Calculated properties

With DFT-r2SCAN, we obtain for LaAsTe (Pnma) a ΔH_f of -1.50 eV/atom.